* Si, (C_Si + Pt_Si) complex, -1 charge state, slightly distorted from C3v to Cs: HSE06 at r2SCAN's lattice mean C–Si distance over 3 neighbors of the defect C atom in a 64-site cell with one k-point 1.934 Å